Calculations on the reaction [C5H7O2]* + MoCl5 → Cl* + [C5H7O2]MoCl4* at a full inhibitor layer of acetylacetone (enol) (bound by Hacac + OH* → C5H7O2* + H2O; 2.8 per nm²), less one molecule per cell, on Cu2O(100) with 5.6 bridging OH per nm² (a model of copper's native oxide) (1.43 nm² cell, gas at 10 Pa) with transition-state theory on rev-vdW-DF2//r2SCAN+rVV10 (remark: not checked against measurements; its electronic state is in doubt; with estimated vibrations) yield a log k (base 10, k in s⁻¹) for the surface reaction from the adsorbed state at 400 °C of 2.8.

With PBEsol on HSE06 geometries, we obtain for interstitial oxygen in m-zirconium dioxide (charge -1, spin 1/2, about C1 symmetry, nucleus: Zr with 8 O at 2.08 to 2.33 Å, 2.11 Å from the atom with the most spin) (remark: this charge is never the stable one) an e²qQ/h (⁹¹Zr) of 25.2 MHz and a ∫(ρ↑ − ρ↓) dV over the atom's Voronoi cell of -0.013 electrons.

Calculations on the bcc Mo(110) / P63/mmc Al3Ir(11-20) junction (listed from the bottom up, matched at 9:1 surface cells, strained by up to 2.8%, close-packed rows parallel) with RPBE (remark: the same calculation in r2SCAN missed its lab check; an idealized interface) yield a work of adhesion of Al3Ir on Mo of 3.53 J/m².

With LAK on r2SCAN geometries, we obtain for bulk Ge (Fd-3m) containing P_Ge defects at a site fraction of 1.85% (8.1×10²⁰ cm⁻³) (periodically repeated neutral dopants, lattice constants fixed at the undoped r2SCAN values, no SOC, L-point conduction band edge) (remark: not checked against measurements; the Fermi level is uncertain; the sampled k-points may miss some valleys) a Fermi energy EF above the conduction-band minimum (CBM) of 0.429 eV.

Calculations on the gas-phase reaction WOCl3 → WOCl2 + Cl with a collision-limit estimate on CCSD(T)//PBE0-D3(BJ) with Lindemann falloff (remark: not checked against measurements; a ground state's spin is unsure) yield a log10 of the upper-bound first-order rate constant (s⁻¹) at 300 °C under 100 Pa of N2 of -16.3.

Calculations on gaseous Mo(cod)⁻ (doublet, anion of: (1,5-cyclooctadiene)molybdenum) with PBE0-D3(BJ)//ωB97X-D3(BJ) (remark: a ground state's spin is unsure) yield an E_elec(S = 3/2) − E_elec(S = 1/2) of -0.04 eV.

With ωB97X-D3(BJ), we obtain for gaseous GaH3(thf)⁺ (doublet, cation of: trihydrido(tetrahydrofuran)gallium) a net Hirshfeld charge on the Ga atom of 0.54 e, a lowest partial atomic charge (Hirshfeld) on a lone hydrogen attached to the central gallium of -0.06 e, a max q_Hirshfeld(terminal H on central Ga) of 0.03 e, a Hirshfeld charge on the tetrahydrofuran ligand of 0.46 e, an integrated spin density on the Ga atom (Hirshfeld partitioning) of 0.31 and a minimum Hirshfeld Nα − Nβ for one terminal H on the central Ga of -0.01.

Calculations on an O atom (bonded to 3 Hf at 2.02 to 2.11 Å; 2.0 Å from the defect's centre; 3.4 Å into the amorphous HfO2 from the interface) at an O vacancy (charge +1; spin moment 1 μB; 2.7 Å into the amorphous HfO2 from the interface) in a stack of HfO2 on SiO2 (both amorphous) with DFT-HSE06 (remark: one small model of the interface; includes a wider rearrangement of the stack) yield a q_IAO(O) in the ground state of -0.73 e.

With DFT-r2SCAN, we obtain for an O atom (bonded to 2 In and 1 Ga; 2.82 Å from the defect) at interstitial H (charge -1; as H on metal; nearest metals Ga at 1.9 Å, In at 1.9 Å, Ga at 3.2 Å, Ga at 3.2 Å and Ga at 3.4 Å) in am-InGaZnO4 (remark: such values missed their lab check; a learned potential made the glass; usually not the lowest form at this charge; includes a lasting rearrangement of the glass) a NQCC C_Q for ¹⁷O of 5.00 MHz and an asymmetry parameter of the nuclear quadrupole interaction of 0.47.

Calculations on an O atom (neighbours Ga at 1.81 Å (which has 3 O), Ga at 1.83 Å (3 O), Zn at 2.04 Å (4 O); 2.63 Å from the defect) at an O vacancy holding one H (charge 0; as H on metal; the missing O was bonded to 1 Ga and 3 Zn; nearest metals Ga at 1.8 Å, Zn at 1.9 Å, Zn at 2.2 Å, Zn at 2.7 Å and Zn at 3.3 Å) in In-Ga-Zn oxide (amorphous, 1:3:6 metal atomic ratio) with DFT-r2SCAN (remark: not checked against measurements; a learned potential made the glass; this form is never the stable one in HSE06) yield an isotropic hyperfine interaction constant of the ¹⁷O nucleus of -39.6 MHz, a principal value of A(¹⁷O) with the smallest magnitude of -27.8 MHz, a principal value of A(¹⁷O) with the second-largest magnitude of -28.2 MHz and an oxygen-17 principal hyperfine parameter A of largest magnitude of -62.9 MHz.

Calculations on the Cu–Hf pair (neutral atoms, isolated) (lowest electronic state found, classical scattering, repulsive part of the potential, vs. center-of-mass energy) with scalar-relativistic ωB97M-V (remark: not checked against measurements) yield a momentum transfer cross-section σmt at a collision energy of 100 eV of 4.11 Å², a momentum transfer cross-section σmt at a collision energy of 300 eV of 2.68 Å², a momentum transfer cross-section σmt at a collision energy of 1000 eV of 1.56 Å² and a momentum transfer cross-section σmt at a collision energy of 3000 eV of 0.881 Å².

Calculations on a 5-layer stack of WS2 in AbA BcB CaC AcA CbC stacking (sites lettered from the bottom, anions in capitals) with HSE06 on r2SCAN+rVV10 geometries (remark: not checked against measurements) yield an E_CBM(K) − E_vac (top side) of -3.946 eV, a fraction of the CBM state localized on layer 1 from the bottom of 100 %, a fraction of the CBM state localized on layer 2 from the bottom of 0.00 %, a fraction of the CBM state localized on layer 3 from the bottom of 0.00 %, a fraction of the CBM state localized on layer 4 from the bottom of 0.00 % and a fraction of the CBM state localized on layer 5 from the bottom of 0.00 %.

With LAK on r2SCAN geometries, we obtain for an H atom (neighbours In at 1.94 Å (which has 5 O), In at 1.94 Å (5 O); nearest O at 2.52 and 2.60 Å) at an O vacancy holding one H (charge +1; as H on metal; the missing O was bonded to 3 In and 1 Ga; nearest metals In at 2.1 Å, Ga at 2.1 Å, In at 2.4 Å, In at 2.6 Å and In at 3.3 Å) in a-InGaO (In:Ga = 2:1) (remark: such values missed their lab check, which had only other elements; a learned potential made the glass) a C_Q(²H) of 0.038 MHz and an asymmetry parameter of the nuclear quadrupole interaction of 0.89.

With r2SCAN on HSE06 geometries, we obtain for Fe on Si's site in alpha-quartz SiO2 (P3221) (charge +1, spin 3/2, about C2 symmetry, nucleus: O with 1 Si at 1.66 Å and 1 Fe at 1.69 Å, 1.69 Å from the atom with the most spin, mean of 2 alike) an eQV_zz/h at the ¹⁷O nucleus of -3.69 MHz and a ∫(ρ↑ − ρ↓) dV over the atom's Voronoi cell of 0.165 electrons.

Calculations on the reaction O2* → 2 O* on Ir(111) precovered with 1.9 (EtCp) per nm² (1.61 nm² cell) with r2SCAN+rVV10//rev-vdW-DF2 (remark: the same calculation in rev-vdW-DF2 missed its lab check on clean surfaces' barriers) yield a forward barrier Ea,fwd, referenced to the adsorbed reactant of 0.20 eV and a reverse activation energy relative to the separately adsorbed products of 2.75 eV.

With r2SCAN+rVV10, we obtain for the tetragonal P42/nmc phase of ZrO2 with 3.12% of the O sublattice left vacant without charge compensation (in-plane lattice fixed to that of the (001)-oriented polar phase under -2% biaxial strain, own lowest-energy orientation, Zr32O62 supercell) a volume/cation of 32.76 Å3 and an average in-plane stress (positive = tensile, negative = compressive) of -6.8 GPa.

Calculations on MoOF4 adsorbed on bare cobalt(0001) (simulation cell cross-section 0.84 nm²) with transition-state theory on r2SCAN+rVV10 (remark: the adsorbed molecule has a nearly broken bond) yield an activation energy for molecular desorption from the Arrhenius equation at 250 °C of 1.75 eV, a log10 of the desorption prefactor of the molecularly adsorbed species in s⁻¹ at 250 °C of 17.1, a log10 k_des (k_des in s⁻¹) for desorption of the intact molecule at 150 °C of -3.7, a log10 k_des (k_des in s⁻¹) for desorption of the intact molecule at 250 °C of 0.3, a log10 k_des (k_des in s⁻¹) for desorption of the intact molecule at 350 °C of 3.0 and a log10 k_des (k_des in s⁻¹) for desorption of the intact molecule at 450 °C of 4.9.

Calculations on an interstitial zinc atom in tungsten mononitride (WN) (Pm-3m) with DFT-r2SCAN (remark: not checked against measurements) yield a dissolution energy of Zn, referenced to bulk Zn of 1.55 eV.

With r2SCAN-D4/SMD//B3LYP-D4, we obtain for the aqueous cleavage of the Si-N bond of Si(NH2)2(OH)-NHSiH3 (a cluster model of silicon nitride) by water (helped by ethylenediamine) (3 further explicit waters, etchant at 1 mol/L, an alternative to the lowest path found, associative path) (remark: this method missed its lab check; ωB97M-V's Si-N barriers are far below those from measured etch rates) a Gibbs free energy barrier at 25 °C (largest rise from the reactants or any preceding minimum) of 47.5 kJ mol⁻¹.

With DFT-PBEsol, we obtain for diffusion of the Ti_La-V_La complex in A-lanthana (path: the lowest for long-range travel within one plane, charge -2) (remark: not checked against measurements) a ΔP_min, lowest principal value of the transition-state elastic dipole tensor less the orientational average of the ground-state one (P > 0 for expansion) of 5.3 eV, a ΔP2 (ΔP1 ≤ ΔP2 ≤ ΔP3), principal values of the saddle-point elastic dipole minus the orientation-averaged ground-state dipole, positive = expansive of 8.8 eV and a largest principal value of the saddle-point elastic dipole tensor relative to the orientationally averaged ground-state dipole tensor (positive for lattice expansion) of 21.6 eV.

With PBEsol ΔSCF on r2SCAN+rVV10 geometries, we obtain for a surface Y atom (bonded to 6 O; 1.0 Å below the surface's top heavy atom; one of 4 alike) of Y2O3(111) (bixbyite, clean surface) (remark: its lab check passed, but had no case like this; less sure for a transition metal in a compound) an Y 3d5/2 core-level shift with respect to the substrate line of -0.33 eV.

With r2SCAN with HSE06 band edges, we obtain for an interstitial palladium atom in 4H-silicon carbide (under the most favourable growth conditions for the dopant, Δμ_Pd = -0.73 eV relative to the elemental phase) (remark: a lower state may be missing; the defect may not keep this charge in a larger cell; an unsure finite-size correction; not checked against measurements) a charge-state +3 formation energy (EF at the VB maximum) of 7.14 eV.

Calculations on the gas-phase dissociative ionization e⁻ + SiEtF2 → SiF2 + C2H5⁺ + 2 e⁻ with B2GP-PLYP-D3(BJ)//ωB97X-D3(BJ) (remark: not checked against measurements) yield an Eth (thermochemical, 0 K) of 9.72 eV.

Calculations on Si-Si bond breaking by H2O with the aid of F⁻(aq) for silicon modeled as a Si(SiH3)2(OH)-SiH3 cluster (3 extra explicit H2O, [etchant] = 1 M, direct route, no adduct) with ωB97M-V/SMD//B3LYP-D4 (remark: this method missed its lab check; the change with temperature is unreliable) yield a Gibbs free energy barrier at 80 °C (largest rise from the reactants or any preceding minimum) of 93.7 kJ mol⁻¹ and a log10 of the Eyring rate constant per bond (s⁻¹) at 80 °C and 1 M etchant of -1.0.

Calculations on the Langmuir–Hinshelwood step RuF5* + SiCl3* → RuF4* + SiCl3F* on the mixed Ru–Si termination of RuSi(110) (structure type CsCl) with harmonic transition-state theory on r2SCAN+rVV10//rev-vdW-DF2 (remark: the same calculation in rev-vdW-DF2 missed its lab check on barriers; only an estimate, as no saddle converged; further bonds break past the saddle) yield a log10 of the site-normalized forward rate constant in s⁻¹ at unit coverages, 200 °C of -2.2, a log10 of the site-normalized forward rate constant in s⁻¹ at unit coverages, 300 °C of -0.1, a log10 of the site-normalized forward rate constant in s⁻¹ at unit coverages, 400 °C of 1.4 and a log10(k_rev/s⁻¹) at 300 °C, per site at unit coverages of 4.7.

Calculations on antimony incorporated on the nitrogen sublattice in β-silicon nitride (N site, CN = 3 (Si), d_avg = 1.74 Å, M = 0 μB (q = +4), 1 μB (q = +3)) with DFT-HSE06 (remark: it has rearranged away from the named sites; an unsure charge correction; such barriers missed their lab check, and real ones can be far lower) yield a classical hole-capture energy barrier from the crossing of the configuration-coordinate curves, initial charge +3 of 0.18 eV and a Marcus barrier for valence-band hole capture by the +3 charge state of 0.17 eV.

Calculations on the reaction Si-N + NH3 → Si-NH2 + H-N of one molecule with one Si-N bond in amorphous Hf2Si2O5N2 (at one 1.69 Å bond picked as typical, with the attacked Si bonded to 2 O and 2 N, and the leaving N to 3 Si at angles of 120° and 151° to the bond) with r2SCAN+rVV10 (remark: this method missed its lab check on reaction energies; a learned potential made the glass; other bonds change too; the search is unsure in glasses with a metal; the attacked bond doesn't fully break) yield a reaction Gibbs energy at 25 °C and 1 bar partial pressure of each gas of 2.05 eV, a reaction Gibbs energy at 400 °C and 1 bar partial pressure of each gas of 2.76 eV and a reaction Gibbs energy at 900 °C and 1 bar partial pressure of each gas of 3.66 eV.

With optB88-vdW//r2SCAN+rVV10, we obtain for the reaction MoCp2H2 → MoH(C5H5)2* + H* (MoCp2H2 = bis(cyclopentadienyl)dihydridomolybdenum) at a full inhibitor layer of acetic acid (bound by AcOH → C2H3O* + O* + ½ H2; 3.9 per nm²), less one molecule per cell, on bare molybdenum(110) (simulation cell cross-section 1.54 nm²) (remark: not checked against measurements; a higher saddle may lie on the way; an unconfirmed saddle; the inhibitors move aside, over an unknown barrier) a transition-state energy relative to the separated reactants of -0.37 eV, an activation barrier from the adsorbed state of 0.87 eV and a ΔETS, inhibited minus uninhibited surface, each at its best site of 2.38 eV.

With binary-encounter-Bethe (BEB) theory on Hartree-Fock orbitals with an ωB97M-V threshold, we obtain for gaseous O2CH (name: the neutral radical of the formato ligand) (remark: not checked against measurements; its ionization threshold is unsure) an energy of the electron-impact ionisation cross-section maximum of 101 eV.

With transition-state theory on optB88-vdW//r2SCAN+rVV10, we obtain for the reaction O-H* + HfCpCl3 → O-HfCl3* + CpH (HfCpCl3 = trichloro(cyclopentadienyl)hafnium) at a full inhibitor layer of bis(dimethylamino)dimethylsilane (bound by SiMe2(NMe2)2 + H* → SiC4H12N* + C2H7N; 1.7 per nm²) on amorphous HfO2 with 6.7 OH/nm² (1.19 nm² periodic slab, gas held at 10 Pa) (remark: not checked against measurements; one patch of a glass that a learned potential made; with estimated vibrations) a log k (base 10, k in s⁻¹) for the surface reaction from the adsorbed state at 250 °C of 0.9.

Calculations on gaseous W(CO)3(N2)⁺ (doublet, cation of: tricarbonyl(dinitrogen)tungsten) with ωB97X-D3(BJ) yield a ZPE of 0.893 eV.

Calculations on the (101) face of hafnium monosilicide (HfSi) (Pnma) (outer planes as cut: Si/Hf/Hf/Hf at depths of 0.0/0.1/1.1/1.5 Å, axes: 6.9 × 3.8 × 5.2 Å) with rev-vdW-DF2 (remark: not checked against measurements) yield a work function φ of 4.41 eV.